Calculated properties

Task: estimate the mBJ result for Sr₂HfTiO₆ (Fm3̄m).
Answer: direction-averaged hole mass mh (harmonic mean) 1.378 mₑ

Task: estimate the PBEsol result for Si₂GeSn (P3m1) (remark: without LO-TO splitting).
Answer: maximum zone-center phonon frequency (no LO-TO splitting) 430 1/cm

Task: estimate the PBEsol result for In₂SbCl (Pmn2₁) (+2% uniaxial strain along [010], other dimensions held).
Answer: avg. NN distance rNN 2.711 Å, shortest bond length from In to its first coordination sphere 2.601 Å and maximum first-shell bond length around indium 3.240 Å

Task: estimate the LDA result for Pb2TiSnO6 (I4/m).
Answer: volume 12.4 Å3/atom

Q: What does PET-OMAD-S (machine-learned potential) give for Sn₂Cd₂Se₃Te (P4/mmm) (remark: without LO-TO splitting)?
A: The maximum zone-center phonon frequency (no LO-TO splitting) is 143 1/cm.

Q: What does PBEsol give for 2H-AuAlO₂ (+0.5% biaxial strain in the (0001) plane)?
A: The energy difference ΔE with respect to the unstrained lattice is 0.509 meV atom⁻¹ and the average in-plane normal stress (+ tensile, − compressive) is 1.835 GPa.

Task: estimate the HSE06 result for a sheet of GeSe.
Answer: calculated band-gap energy 1.26 eV

Task: estimate the PBE+D3(BJ) result for Sn₂SSe₃ (P3m1).
Answer: volume 24.7 Å3/atom

Q: What does PBEsol give for FePtCo6 (P4/mmm)?
A: The D(E) averaged from about 0.2 eV below to about 0.2 eV above EF is 1.159 states/eV per atom, the spin polarization near the Fermi level is -63.26 % and the maximum local spin moment is 2.544 μB.

Task: estimate the r²SCAN result for Ga₄Sb₃P (P4̄3m).
Answer: calculated band-gap energy 0.22 eV

Q: What does SCAN give for Cu₂InAlS₄ (I4̄) (+2% biaxial strain in the (001) plane)?
A: The calculated band-gap energy is 0.90 eV.

Q: What does PBE give for TaRu₃ (Pm3̄m) (remark: without LO-TO splitting)?
A: The maximum zone-center phonon frequency (no LO-TO splitting) is 196 1/cm.

Q: What does WC give for Sn₂ZrTiO₆ (R3m) (remark: doubtful: it includes the strain energy of another functional's geometry)?
A: The ΔEf is -2.43 eV atom⁻¹.

Task: estimate the vdW-DF2 result for MnZn₃ (P4/mmm).
Answer: magnetic moment per atom 0.00 Bohr magnetons per atom

Task: estimate the revPBE result for TiSiO₄ (I4̄).
Answer: volume 21.1 Å3/atom

Q: What does r²SCAN+rVV10 give for NbMoSe₄ (P6̄m2)?
A: The D(E) averaged from about 0.2 eV below to about 0.2 eV above EF is 0.447 states/eV per atom.